Q: What does r²SCAN give for Cr2CN (C2/m)?
A: The shear modulus is 167 GPa and the modulus of elasticity is 414 GPa.